Crystal	Symmetry	System	Method	Remark	Result
polar dissociation of an isolated HfCl3(O2CH) molecule to HfCl2(O2CH)⁺ and Cl⁻ by electron impact	-	-	r2SCAN-D4//ωB97X-D3(BJ)	not checked against measurements	thermochemical threshold energy at 0 K 8.30 eV
amorphous Si3N4 with 4.3 NH2 and 4.3 NH per nm²	-	bis(ethylcyclopentadienyl)ruthenium adsorbed on a full inhibitor layer of butanoic acid (bound by nPrCOOH + NH2* → C4H7O2* + NH3; 4.3 per nm²), 1.16 nm² cell	HSE06-D3(BJ)//r2SCAN+rVV10	not checked against measurements; one patch of a glass that a learned potential made; the slab has a lower form	molecular adsorption energy (negative if bound) -0.81 eV
gaseous CrBr2	-	name: chromium dibromide	binary-encounter-Bethe (BEB) theory on Hartree-Fock orbitals with an ωB97M-V threshold	not checked against measurements; its ionization threshold is unsure; Hartree-Fock's electronic state may differ from DFT's	electron-impact ionization rate coefficient (Maxwellian electrons, kT = 2 eV) 3.5e-16 m³/s; electron-impact ionization rate coefficient (Maxwellian electrons, kT = 3 eV) 3e-15 m³/s; electron-impact ionization rate coefficient (Maxwellian electrons, kT = 5 eV) 1.9e-14 m³/s; electron-impact ionization rate coefficient (Maxwellian electrons, kT = 10 eV) 9.1e-14 m³/s
pristine Si(001)(2×1)	-	band of the symmetric Si-H stretch of SiH2 bonded to C and Ge (one mode per cell) at the reacting site after the step SiH3CH3(g) → SiH2CH3* + H* (at neighbouring atoms of two dimers in one row (bare Ge and bare Ge)), in-plane cell area of 2.4 nm²	rev-vdW-DF2	the product may have lower forms	mean length of the stretching bonds 1.497 Å
silicon vacancy close to the Si(001)/Si3N4 interface	-	depth 3.8 Å in Si (interface 2), site coordinated by 4 Si	hybrid DFT (HSE06)	one site in one model	net spin moment (charge state +2) 0.00 μB; shortest distance across the vacancy, Si-Si (charge state +2) 2.61 Å
gas-phase dissociative ionization e⁻ + GeMe2I2 → GeMe2I⁺ + I + 2 e⁻	-	-	B2GP-PLYP-D3(BJ)//ωB97X-D3(BJ)	not checked against measurements	thermochemical threshold energy at 0 K 9.67 eV
non-crystalline TiO2 with 4.1 surface OH groups per square nanometer	-	bis(ethylcyclopentadienyl)ruthenium adsorbed on a full inhibitor layer of 3-hexyne (bound by hexyne + H* → C6H11*; 2.7 per nm²), surface cell area 1.46 nm², p = 10 Pa	transition-state theory on rev-vdW-DF2//r2SCAN+rVV10	not checked against measurements; one patch of a glass that a learned potential made; with estimated vibrations	log10 of the equilibrium fractional coverage by the intact molecule, ignoring reactions (250 °C) -9.5
clean Ru(0001) surface	-	surface Ru atom (bonded to H and 9 Ru, and to C of the adsorbate; level with the adsorbate-free surface's top heavy atom; one of 2 alike) beside the adsorbed product of the step ZnEt2 → ZnEt* + Et*, surface coverage 0.99 nm⁻²	r2SCAN+rVV10	the product may have lower forms	bond length Ru-H 1.95 Å; shortest bond length Ru-Ru 2.59 Å; longest bond length Ru-Ru 2.75 Å; bond length Ru-C (to the adsorbate) 2.36 Å
Ta3N5 (tritantalum pentanitride)	Cmcm, No. 63	Zn interstitial	r2SCAN with HSE06 band edges	a further charge may be stable; a lower state may be missing	highest stable charge 2 e; lowest stable charge 0.00 e
gaseous IrH(acac)(OH)	-	acac: acetylacetonate	PBE0-D3(BJ)//ωB97X-D3(BJ)	-	energy of the triplet relative to the singlet 20.6 kJ/mol
(101)-oriented SiO2 in the alpha-cristobalite phase with 4.9 surface F atoms per nm²	-	etch step (*O)SiF3 + H2O(g) → *OH + SiF3(OH)(g) (H2O breaking the last Si-O back bond; once the site has reacted with 2 HF), simulation cell of 1.63 nm²	r2SCAN+rVV10	-	Si-O distance at the transition state (a bond that the reaction forms) 1.73 Å; O-H distance at the transition state (a bond that the reaction forms) 1.26 Å; O-H distance at the transition state (a bond that the reaction breaks) 1.17 Å; Si-O distance at the transition state (a bond that the reaction breaks) 1.95 Å; lower bound on the transition state's imaginary frequency 1004 cm-1
gas-phase reaction [La(OMe)3]2 → 2 La(OMe)3	-	-	r2SCAN-D4//PBE0-D3(BJ)	not checked against measurements	dissociation enthalpy at 298 K 193.3 kJ/mol